First-principles data

scandium silicide (Sc<sub>5</sub>Si<sub>4</sub>) (space group No. 62) | PBEsol | magnetic moment 0.00 μB per atom
CuZrSiP(113) slab (space group No. 129) | r2SCAN | surface energy 1.73 J/m²
NiGeTeO<sub>6</sub> (space group No. 149) | HSE06 | calculated least direct gap 4.63 eV | density 6.19 g/cm³ | energy above competing phases 14 meV/atom
VTe4 (space group P4/mcc) | r²SCAN+rVV10 | density 6.35 g/cm³ | energy above competing phases 86 meV/atom | cohesive energy 3.23 eV/atom
rhodium tungsten molybdenum oxide (Rh<sub>16</sub>W<sub>7</sub>MoO<sub>48</sub>) (space group No. 69) | r2SCAN | magnetic moment 0.00 μB per atom
terbium zinc silicide (Tb<sub>4</sub>ZnSi<sub>3</sub>) (space group No. 26), no spin | r2SCAN | formation energy -0.78 eV per atom
KTa2Te4 (space group C2/m), (40-1) surface | r2SCAN | work function 3.75 eV
hafnium vanadium germanide (Hf<sub>3</sub>V<sub>2</sub>Ge<sub>3</sub>) (space group No. 193) | r2SCAN | mean energy of a set of vacancies 2.28 eV
intermetallic Ca<sub>5</sub>Pd<sub>2</sub> (space group No. 15) | r2SCAN | volume 30.1 Å³ per atom
Cs3(SeH)Se (space group P21/c) | r²SCAN+rVV10 | volume 38.8 Å³ per atom
barium cadmium vanadium oxide (BaCd<sub>2</sub>V<sub>2</sub>O<sub>8</sub>) (space group No. 147), (10-11) surface plane | r²SCAN+U | surface energy 0.36 J/m²
titanium tungsten boride (TiWB) (space group No. 63), (010) surface plane, sites: 2 | RPA, on RPBE's structures | adsorption energy of CO in the RPA -2.98 eV